DFT results

Hf0.25Zr0.75O2:La (Pca2₁, 6.25% cation-site substitution, 1.56% of O sites vacant for charge balance), stress-free, single Zr23Hf7La2O63 special quasirandom structure, collective polarization reversal through the nonpolar tetragonal intermediate; r2SCAN+rVV10; mean travel of the anions relative to the cations: 0.519 Å; effective charge of an anion over its travel: -1.96 e